Calculated properties

Crystal, Space group, Functional, Remark, Magnetic moment per atom [μ_B/atom]
Pb2Sc5Zr2N6, P63/mmc, r2SCAN+rVV10, -, 0.0
hexagonal Re6C2N, No. 189, r2SCAN, -, 0.0
trigonal Ba2(SO4)2·H2O, No. 144, HSEsol, -, 0.0
tetragonal Na2MgSbBr, No. 129, optB86b-vdW, -, 0.0
rhombohedral SrThBi2, No. 166, r2SCAN+rVV10, -, 0.0
tetragonal Sc2Ru3Sn2, No. 139, r2SCAN, -, 0.0
SnGe2S3, Pmn21, r2SCAN+rVV10, -, 0.0
TiV2Ru2, I4/mmm, r2SCAN, -, 0.0
rhombohedral Cd3B2S6, No. 148, r2SCAN+rVV10, -, 0.0
triclinic Nb4O9(O2), No. 1, r2SCAN, -, 0.0
monoclinic Na6LiScAl2Sn2O12, No. 12, r2SCAN, -, 0.0
triclinic Ga24NbB7N32, No. 1, HSE06, -, 0.0
orthorhombic rubidium germanium chloride, No. 33, r2SCAN+rVV10, -, 0.0
tetragonal VCu, No. 129, r2SCAN, -, 0.0
Nd24C2O35, P-1, r2SCAN, 4f moments left out, 0.0
trigonal BaPb2F6, No. 164, r2SCAN+U, -, 0.0
orthorhombic CaMgSiS4, No. 62, r2SCAN, -, 0.0
monoclinic MgAl2Si2C4, No. 14, HSEsol, -, 0.0
monoclinic CsBa3O(N3)2F3, No. 12, r2SCAN+rVV10, -, 0.0
hexagonal Be2SeS, No. 186, HSE06, -, 0.0
orthorhombic Sc2ZrB5, No. 63, r2SCAN, the magnetic order is undecided, 0.0
orthorhombic LiLa2FeO6, No. 53, r2SCAN+U, -, 0.0
orthorhombic strontium manganite, No. 62, r2SCAN, -, 0.0
orthorhombic Cs2MgSe2, No. 72, r2SCAN+rVV10, -, 0.0
WO2, P21/c, r2SCAN+U, -, 0.0
CrB-type nickel monoboride, -, revTPSS, -, 0.0
tetragonal ZnBeSiO4, No. 82, r2SCAN, -, 0.0
cubic ZrC53, No. 216, r2SCAN, -, 0.0
CsSr2Au3, Cmcm, r2SCAN, -, 0.0
cubic Ba2Ti2Si3O12, No. 198, HSE06, -, 0.0
cubic Na3SF, No. 221, r2SCAN, -, 0.0
rhombohedral K12Hg2BiTe5, No. 160, r2SCAN+rVV10, -, 0.0